NNi₈ (111) (Fm3̄m, #225), thickness t = 16.4 Å
functional: GGA-PBEsol
net magnetization: 0.28 μ_B/atom